Calculated properties

At the PET-MAD-S 1.6 (machine-learned potential) level, LaSc2F9 (Cmmm, No. 65) shows a V/N of 19.4 A^3/atom.